Computed values

With r²SCAN+U, we obtain for perovskite TlCrO3 a theoretical density of 9.11 g/cm^3 and a ΔE vs. competing phases of 50 meV atom⁻¹. With r²SCAN+rVV10, we obtain for ZnSnSb2 (space group I-42d) a theoretical density of 5.72 g/cm^3, a ΔE vs. competing phases of -41 meV atom⁻¹ and an E_coh of 2.77 eV per atom. As measured, it has a density of 5.752 g/cm³ (chalcopyrite, X-ray). With r²SCAN, we obtain for K5 Li5 Sb2 (space group P-3m1) a theoretical density of 1.63 g/cm^3, a ΔE vs. competing phases of 37 meV atom⁻¹, an E_coh of 1.88 eV per atom and a Fermi-level density of states of 0.31 per eV per atom. Calculations on I2 Sr1 (space group Pnma) with r²SCAN+rVV10 yield a theoretical density of 4.47 g/cm^3, a ΔE vs. competing phases of -695 meV atom⁻¹ and an E_coh of 3.56 eV per atom. Experimentally, I2 Sr1 (Pbca) has a density of 4.55 g/cm³ and a cohesive energy of 225.5 kcal/mol.